Compound, Symmetry, Functional, Remark, Result
trigonal NaInTiF6, "P312, no. 149", PBEsol, -, C13 15.64 GPa; C33 22.82 GPa; C44 8.65 GPa; Poisson's ratio from the Hill-averaged bulk and shear moduli 0.350; longitudinal wave velocity of the polycrystalline aggregate 3.214 km s⁻¹; aggregate shear-wave velocity VS 1.544 km s⁻¹
trigonal SrCa2Se3, "P-3m1, no. 164", r²SCAN, -, C13 31.44 GPa; C33 86.11 GPa; C44 40.11 GPa; Poisson's ratio from the Hill-averaged bulk and shear moduli 0.224; longitudinal wave velocity of the polycrystalline aggregate 4.830 km s⁻¹; aggregate shear-wave velocity VS 2.882 km s⁻¹
tetragonal IrPd, "P4/mmm, no. 123", vdW-DF, -, C13 173.1 GPa; C33 271.6 GPa; C44 115.3 GPa; orientationally averaged unscreened plasma frequency 7.102 eV; free-carrier plasma energy in the ab plane 7.293 eV; Drude ħω_p (c-axis component) 6.703 eV
Al3P2As, I-4m2, HSE06, -, C13 63.49 GPa; C33 130.7 GPa; C44 63.05 GPa; Poisson's ratio from the Hill-averaged bulk and shear moduli 0.260; empirical Vickers hardness estimate 7.421 GPa; longitudinal wave velocity of the polycrystalline aggregate 7.307 km s⁻¹
trigonal TlCdSbCl6, "P312, no. 149", PBEsol, -, C13 13.33 GPa; C33 15.58 GPa; C44 7.29 GPa; Poisson's ratio from the Hill-averaged bulk and shear moduli 0.353; longitudinal wave velocity of the polycrystalline aggregate 2.521 km s⁻¹; aggregate shear-wave velocity VS 1.200 km s⁻¹
MgPt2In, I4/mmm, PBEsol, -, C13 135.0 GPa; C33 219.2 GPa; C44 78.23 GPa; Poisson's ratio from the Hill-averaged bulk and shear moduli 0.325; longitudinal wave velocity of the polycrystalline aggregate 4.226 km s⁻¹; aggregate shear-wave velocity VS 2.154 km s⁻¹
rhombohedral Rb4BeP2, "R-3m, no. 166", PBEsol, -, C13 7.12 GPa; C33 41.44 GPa; C44 4.68 GPa; Poisson's ratio from the Hill-averaged bulk and shear moduli 0.300; longitudinal wave velocity of the polycrystalline aggregate 3.125 km s⁻¹; aggregate shear-wave velocity VS 1.669 km s⁻¹
trigonal KLiMgTe2, "P3m1, no. 156", LDA+U, -, C13 14.98 GPa; C33 40.58 GPa; C44 16.64 GPa; Poisson's ratio from the Hill-averaged bulk and shear moduli 0.260; longitudinal wave velocity of the polycrystalline aggregate 3.551 km s⁻¹; aggregate shear-wave velocity VS 2.022 km s⁻¹
tetragonal CsBe4P3, "P4/mmm, no. 123", GAM, -, C13 22.65 GPa; C33 92.11 GPa; C44 32.65 GPa; Poisson's ratio from the Hill-averaged bulk and shear moduli 0.203; longitudinal wave velocity of the polycrystalline aggregate 5.758 km s⁻¹; aggregate shear-wave velocity VS 3.515 km s⁻¹
tetragonal B2CS, "I-42d, no. 122", LDA, -, C13 114.4 GPa; C33 498.9 GPa; C44 260.7 GPa; Poisson's ratio from the Hill-averaged bulk and shear moduli 0.132; longitudinal wave velocity of the polycrystalline aggregate 12.93 km s⁻¹; aggregate shear-wave velocity VS 8.424 km s⁻¹
tetragonal Nb2SiP, "P4mm, no. 99", PBEsol, -, C13 109.4 GPa; C33 362.0 GPa; C44 59.24 GPa; orientationally averaged unscreened plasma frequency 4.411 eV; free-carrier plasma energy in the ab plane 5.036 eV; Drude ħω_p (c-axis component) 2.766 eV
tetragonal VCuAl2, "P4/mmm, no. 123", HSE06, -, C13 91.44 GPa; C33 236.8 GPa; C44 94.99 GPa; Poisson's ratio from the Hill-averaged bulk and shear moduli 0.232; longitudinal wave velocity of the polycrystalline aggregate 7.140 km s⁻¹; aggregate shear-wave velocity VS 4.217 km s⁻¹
tetragonal ZrCoNiSi2, "I-4m2, no. 119", PBEsol, -, C13 156.5 GPa; C33 311.4 GPa; C44 112.1 GPa; maximum spin magnetic moment on a single atom 0.366 Bohr magnetons; Poisson's ratio from the Hill-averaged bulk and shear moduli 0.283; longitudinal wave velocity of the polycrystalline aggregate 6.738 km s⁻¹
tetragonal Sc2PdAg, "P4/mmm, no. 123", PBEsol, -, C13 92.65 GPa; C33 128.4 GPa; C44 44.01 GPa; Poisson's ratio from the Hill-averaged bulk and shear moduli 0.362; longitudinal wave velocity of the polycrystalline aggregate 4.646 km s⁻¹; aggregate shear-wave velocity VS 2.162 km s⁻¹
trigonal NaIrTe2, "P-3m1, no. 164", PBEsol, -, C13 31.82 GPa; C33 47.31 GPa; C44 21.26 GPa; Poisson's ratio from the Hill-averaged bulk and shear moduli 0.268; longitudinal wave velocity of the polycrystalline aggregate 3.320 km s⁻¹; aggregate shear-wave velocity VS 1.868 km s⁻¹
In2BiS, R-3m, HSE06, doubtful: it relaxed to a cell whose proportions differ from the given one's by over 8%, C13 49.04 GPa; C33 61.12 GPa; C44 21.67 GPa; Poisson's ratio from the Hill-averaged bulk and shear moduli 0.400; longitudinal wave velocity of the polycrystalline aggregate 3.050 km s⁻¹; aggregate shear-wave velocity VS 1.245 km s⁻¹